the deprotonation of [MoO₂(C₂H₄NO₂)(C₂H₅NO₂)(OH)] to [MoO₃(C₂H₄NO₂)(C₂H₅NO₂)]⁻ and H⁺ in aqueous solution (ligand, in any protonation state: glycinate) was studied in DLPNO-CCSD(T)/CBS//B3LYP-D4 plus ωB97M-V/SMD solvation with no outer waters and a literature proton hydration energy (remark: the same calculation in ωB97M-V/SMD missed its lab check; the method's mean absolute error on like measurements is 4.4 log units), where its pK_a at 25 °C equals 7.6.
Within PBE0-D3(BJ)/SMD//B3LYP-D4 with no outer waters and a literature proton hydration energy, the aqueous equilibrium [VOF3(OH)(H2O)]⁻ ⇌ [VO2F3]²⁻ + H2O + H⁺ (remark: the same calculation in ωB97M-V/SMD missed its lab check; the method's mean absolute error on like measurements is 4.1 log units) is found to have a pK_a at 25 °C of 6.1.
Within DLPNO-CCSD(T)/CBS//B3LYP-D4 plus ωB97M-V/SMD solvation with no outer waters and a literature proton hydration energy, the aqueous equilibrium C6H10NO6⁺ ⇌ C6H9NO6 + H⁺ (ligand, in any protonation state: nitrilotriacetate) (remark: the same calculation in ωB97M-V/SMD missed its lab check; the method's mean absolute error on like measurements is 3.2 log units) is found to have a pK_a at 25 °C of 1.4.
Within LC-ωPBE-D3(BJ)/SMD//B3LYP-D4 with no outer waters and a literature proton hydration energy, H⁺ release from aqueous [VO(C₆H₅O₂)(OH)(H₂O)₂]⁺ with elimination of H₂O to form dissolved [VO(C₆H₅O₂)(OH)₂] (ligand, in any protonation state: catecholate) (remark: the same calculation in ωB97M-V/SMD missed its lab check; the method's mean absolute error on like measurements is 4.1 log units) is found to have a pK_a at 25 °C of -6.4.
the deprotonation of [MnO₂(OH)₂] to [MnO₃(OH)]⁻ and H⁺ in aqueous solution was studied in LC-ωPBE-D3(BJ)/SMD//B3LYP-D4 with no outer waters and a literature proton hydration energy (remark: the same calculation in ωB97M-V/SMD missed its lab check; the method's mean absolute error on like measurements is 4.1 log units), where its pK_a at 25 °C equals 0.3.
Within ωB97M-V/SMD//B3LYP-D4 with 12 explicit outer waters, the deprotonation of [VO(OH)₂(H₂O)₂] to [VO(OH)₃(H₂O)]⁻ and H⁺ in aqueous solution (remark: this method missed its lab check; the method's mean absolute error on like measurements is 1.6 log units) is found to have a pK_a at 25 °C of 6.9 and a ΔrG⦵(25 °C) of 39.5 kJ/mol.
the acid dissociation [CdCl(H₂O)₅]⁺ ⇌ [CdCl(OH)(H₂O)₄] + H⁺ in water was studied in r²SCAN-D4/SMD//B3LYP-D4 with 12 explicit outer waters (remark: the same calculation in ωB97M-V/SMD missed its lab check; the method's mean absolute error on like measurements is 2.6 log units), where its pK_a at 25 °C equals 9.4.
the aqueous equilibrium [WO(OH)4(H2O)]⁻ ⇌ [WO(OH)5]²⁻ + H⁺ was studied in ωB97M-V/C-PCM//B3LYP-D4 with no outer waters and a literature proton hydration energy (remark: the same calculation in ωB97M-V/SMD missed its lab check), where its pK_a at 25 °C equals 19.3.
the acid dissociation [RuF₂(H₂O)₄]⁺ ⇌ [RuF₂(OH)(H₂O)₃] + H⁺ in water was studied in PBE0-D3(BJ)/SMD//B3LYP-D4 with 12 explicit outer waters (remark: the same calculation in ωB97M-V/SMD missed its lab check; the method's mean absolute error on like measurements is 2.2 log units), where its pK_a at 25 °C equals 3.4.
Sb(OH)₃(aq) + H₂O = Sb(OH)₄⁻ + H⁺ was studied in PBE0-D3(BJ)/SMD//B3LYP-D4 with 12 explicit outer waters (remark: the same calculation in ωB97M-V/SMD missed its lab check; the method's mean absolute error on like measurements is 2.2 log units), where its pK_a at 25 °C equals 12.2.
the aqueous equilibrium C2H4N3⁺ ⇌ C2H3N3 + H⁺ (ligand, in any protonation state: 1,2,4-triazole) was studied in r²SCAN-D4/SMD//B3LYP-D4 with 12 explicit outer waters (remark: the method's mean absolute error on like measurements is 2.0 log units), where its pK_a at 25 °C equals 1.6.
Within PBE0-D3(BJ)/SMD//B3LYP-D4 with 12 explicit outer waters, the ionization of the monoanion [AsO₂(OH)₂]⁻ to the dianion [AsO₃(OH)]²⁻ and H⁺ in aqueous media (remark: the same calculation in ωB97M-V/SMD missed its lab check; the method's mean absolute error on like measurements is 2.2 log units) is found to have a pK_a at 25 °C of 7.0.
Within r²SCAN-D4/SMD//B3LYP-D4 with 12 explicit outer waters, the deprotonation of [Ta(C₂H₃O₂)(OH)₄(H₂O)] to [Ta(C₂H₃O₂)(OH)₅]⁻ and H⁺ in aqueous solution (ligand, in any protonation state: acetate) (remark: the same calculation in ωB97M-V/SMD missed its lab check; the method's mean absolute error on like measurements is 2.6 log units) is found to have a pK_a at 25 °C of 3.3.
Within PBE0-D3(BJ)/SMD//B3LYP-D4 with 12 explicit outer waters, the aqueous equilibrium [Cr(NH3)3(H2O)3]³⁺ ⇌ [Cr(NH3)3(OH)(H2O)2]²⁺ + H⁺ (remark: the same calculation in ωB97M-V/SMD missed its lab check; the method's mean absolute error on like measurements is 2.2 log units) is found to have a pK_a at 25 °C of 1.1.
Within ωB97M-V/SMD//B3LYP-D4 with 12 explicit outer waters, the acid–base equilibrium [Hf(OH)(H₂O)₇]³⁺ ⇌ H⁺ + [Hf(OH)₂(H₂O)₆]²⁺ in aqueous medium (remark: this method missed its lab check; the method's mean absolute error on like measurements is 1.6 log units) is found to have a pK_a at 25 °C of 2.6 and a ΔrG⦵(25 °C) of 14.7 kJ/mol.
Within PBE0-D3(BJ)/SMD//B3LYP-D4 with no outer waters and a literature proton hydration energy, the aqueous equilibrium C10H15N2O8⁻ ⇌ C10H14N2O8²⁻ + H⁺ (ligand, in any protonation state: ethylenediaminetetraacetate) (remark: the same calculation in ωB97M-V/SMD missed its lab check; the method's mean absolute error on like measurements is 3.8 log units) is found to have a pK_a at 25 °C of 4.9.